First-principles data

compound & case & method & remark & built-in bias from the top-minus-bottom electron barrier difference at zero electric displacement [V] \\
\hline
zero-bias junction of FE Hf0.5Zr0.5O2(001) (Pca2_1) with Ti-terminated TiN(111) on both sides & 8 cation planes thick, ordered alloy, rock-salt TiN strained to fit the film, abrupt single-domain model, polarization counted from cubic fluorite, with Ti in place of all the outermost cations at its top interface & r2SCAN+rVV10 & not checked against measurements; sensitive to spin; electrons in the film probably pin an interface's barrier; such voltages were far off in lab checks, mostly with the wrong sign & 0.35 \\